Computed values

Fr$_{3}$Ru$_{2}$O$_{8}$ (R$\bar{3}$m)
functional: r²SCAN
spontaneous magnetization: 0.12 T
degree of spin polarisation at the Fermi energy: 100 %